{"compound": "anatase TiO2 (I41/amd) with Ce/(Ce+Ti) = 6.25% (1.8×10²¹ cm⁻³)", "system": "neutral dopants in a periodic supercell, undoped r2SCAN lattice parameters, without SOC", "method": "DFT-r2SCAN", "remark": "not checked against measurements", "shift of the valence band edge on doping (aligned at the host's cores) [eV]": -0.036, "spectral weight kept by the valence band edge [%]": 92, "share of the valence band edge on Ce [%]": 3.0, "shift of the conduction band edge on doping (aligned at the host's cores) [eV]": 0.022, "spectral weight kept by the conduction band edge [%]": 85, "share of the conduction band edge on Ce [%]": 0.2}
{"compound": "InSb (space group F-43m) doped with 9.0×10²⁰ cm⁻³ Be occupying 6.25% of the In sublattice", "system": "regular array of uncharged dopant atoms, r2SCAN+rVV10-optimized cell of the undoped host, spin-orbit effects omitted", "method": "LAK on r2SCAN geometries", "remark": "not checked against measurements", "shift of the valence band edge on doping (aligned at the host's cores) [eV]": 0.061, "spectral weight kept by the valence band edge [%]": 97, "share of the valence band edge on Be [%]": 0.7, "shift of the conduction band edge on doping (aligned at the host's cores) [eV]": 0.087, "spectral weight kept by the conduction band edge [%]": 99, "share of the conduction band edge on Be [%]": 2.0}
{"compound": "InAlP2 (P-4m2) with a substitutional C concentration of 6.8×10²⁰/cm³ (6.25% of In lattice sites)", "system": "ordered alloy, periodic neutral dopants, undoped r2SCAN lattice parameters, site sym. m, w/o SOC", "method": "LAK on r2SCAN geometries", "remark": "not checked against measurements; another form is close in energy, and other methods may prefer it", "shift of the valence band edge on doping (aligned at the host's cores) [eV]": 0.052, "spectral weight kept by the valence band edge [%]": 73, "share of the valence band edge on C [%]": 0.3, "spin splitting of the valence band edge (minority minus majority) [eV]": 0.024, "shift of the conduction band edge on doping (aligned at the host's cores) [eV]": 0.069, "spectral weight kept by the conduction band edge [%]": 72}
{"compound": "C-substituted GaSb (F-43m, Ga-site dopant fraction 6.25%, dopant concentration 1.1×10²¹ cm⁻³)", "system": "regular array of uncharged dopant atoms, r2SCAN+rVV10-optimized cell of the undoped host, spin-orbit effects omitted", "method": "TASK on r2SCAN geometries", "remark": "not checked against measurements; its carriers are neither clearly free nor bound", "shift of the valence band edge on doping (aligned at the host's cores) [eV]": -0.066, "spectral weight kept by the valence band edge [%]": 93, "share of the valence band edge on C [%]": 1.4}
{"compound": "hexagonal InN (P63mc) in which C substitutes for 2.78% of the In (dopant concentration 8.9×10²⁰ cm⁻³)", "system": "supercell with periodic neutral dopants, lattice constants from r2SCAN for the undoped host, m site, no spin-orbit", "method": "DFT-r2SCAN", "remark": "not checked against measurements", "shift of the valence band edge on doping (aligned at the host's cores) [eV]": -0.035, "spectral weight kept by the valence band edge [%]": 74, "share of the valence band edge on C [%]": 0.1}
{"compound": "hexagonal ZnO (P63mc) in which Y substitutes for 1.39% of the Zn (dopant concentration 5.9×10²⁰ cm⁻³)", "system": "neutral dopants in a periodic supercell, undoped r2SCAN lattice parameters, without SOC", "method": "DFT-r2SCAN", "remark": "not checked against measurements", "shift of the valence band edge on doping (aligned at the host's cores) [eV]": -0.015, "spectral weight kept by the valence band edge [%]": 96, "share of the valence band edge on Y [%]": 0.0, "shift of the conduction band edge on doping (aligned at the host's cores) [eV]": 0.008, "spectral weight kept by the conduction band edge [%]": 98, "share of the conduction band edge on Y [%]": 0.9}
{"compound": "GaAs (F-43m) with P on 6.25% of the As sites (1.4×10²¹ cm⁻³)", "system": "periodic array of neutral dopants, at the undoped r2SCAN lattice, no spin-orbit coupling", "method": "TASK on r2SCAN geometries", "remark": "not checked against measurements", "shift of the valence band edge on doping (aligned at the host's cores) [eV]": -0.017, "spectral weight kept by the valence band edge [%]": 99, "share of the valence band edge on P [%]": 3.9, "shift of the conduction band edge on doping (aligned at the host's cores) [eV]": 0.019, "spectral weight kept by the conduction band edge [%]": 100, "share of the conduction band edge on P [%]": 3.2}
{"compound": "InAlP2 (P-4m2) with a substitutional Sn concentration of 6.8×10²⁰/cm³ (6.25% of Al lattice sites)", "system": "ordered alloy, neutral dopants in a periodic supercell, undoped r2SCAN lattice parameters, without SOC", "method": "TASK on r2SCAN geometries", "remark": "not checked against measurements", "shift of the valence band edge on doping (aligned at the host's cores) [eV]": -0.020, "spectral weight kept by the valence band edge [%]": 99, "share of the valence band edge on Sn [%]": 0.5, "spin splitting of the valence band edge (minority minus majority) [eV]": 0.023, "shift of the conduction band edge on doping (aligned at the host's cores) [eV]": -0.032, "spectral weight kept by the conduction band edge [%]": 99}
{"compound": "InAlP2 (P-4m2) with a substitutional C concentration of 6.8×10²⁰/cm³ (6.25% of Al lattice sites)", "system": "ordered alloy, periodic neutral dopants, undoped r2SCAN lattice parameters, site sym. m, w/o SOC", "method": "TASK on r2SCAN geometries", "remark": "not checked against measurements; another form is close in energy, and other methods may prefer it", "shift of the valence band edge on doping (aligned at the host's cores) [eV]": 0.075, "spectral weight kept by the valence band edge [%]": 79, "share of the valence band edge on C [%]": 0.6, "spin splitting of the valence band edge (minority minus majority) [eV]": 0.035, "shift of the conduction band edge on doping (aligned at the host's cores) [eV]": 0.087, "spectral weight kept by the conduction band edge [%]": 79}
{"compound": "Bi-doped GaN (P63mc, 2.78% of N sites substituted, 1.2×10²¹ cm⁻³)", "system": "neutral dopants in a periodic supercell, undoped r2SCAN lattice parameters, without SOC", "method": "DFT-r2SCAN", "remark": "not checked against measurements", "shift of the valence band edge on doping (aligned at the host's cores) [eV]": -0.146, "spectral weight kept by the valence band edge [%]": 79, "share of the valence band edge on Bi [%]": 1.0, "shift of the conduction band edge on doping (aligned at the host's cores) [eV]": 0.014, "spectral weight kept by the conduction band edge [%]": 92, "share of the conduction band edge on Bi [%]": 0.8}
{"compound": "InAlP2 (P-4m2) with Si on 6.25% of the Al sites (6.8×10²⁰ cm⁻³)", "system": "ordered alloy, periodic array of neutral dopants, at the undoped r2SCAN lattice, no spin-orbit coupling", "method": "LAK on r2SCAN geometries", "remark": "not checked against measurements", "shift of the valence band edge on doping (aligned at the host's cores) [eV]": -0.028, "spectral weight kept by the valence band edge [%]": 99, "share of the valence band edge on Si [%]": 0.3, "shift of the conduction band edge on doping (aligned at the host's cores) [eV]": -0.049, "spectral weight kept by the conduction band edge [%]": 97, "share of the conduction band edge on Si [%]": 3.3}
{"compound": "C_N-doped cubic BN (F-43m) at 3.12% N-site occupancy (2.7×10^21 cm^-3)", "system": "neutral impurities periodically arranged on sites of -43m symmetry, undoped crystal's r2SCAN cell dimensions, no spin-orbit interaction", "method": "HSE06 on r2SCAN geometries", "remark": "not checked against measurements; another form is close in energy, and other methods may prefer it", "shift of the valence band edge on doping (aligned at the host's cores) [eV]": 0.461, "spectral weight kept by the valence band edge [%]": 83, "share of the valence band edge on C [%]": 12, "shift of the conduction band edge on doping (aligned at the host's cores) [eV]": 0.119, "spectral weight kept by the conduction band edge [%]": 99, "share of the conduction band edge on C [%]": 0.9}
{"compound": "2H-WSe2 (P63/mmc) with S on 2.08% of the Se sites (6.7×10²⁰ cm⁻³)", "system": "bulk layered crystal, periodic array of neutral dopants, at the undoped r2SCAN+rVV10 lattice, no spin-orbit coupling", "method": "HSE06 on r2SCAN+rVV10 geometries", "remark": "not checked against measurements", "shift of the valence band edge on doping (aligned at the host's cores) [eV]": 0.006, "spectral weight kept by the valence band edge [%]": 100, "share of the valence band edge on S [%]": 0.7, "shift of the conduction band edge on doping (aligned at the host's cores) [eV]": 0.009, "spectral weight kept by the conduction band edge [%]": 100, "share of the conduction band edge on S [%]": 0.4}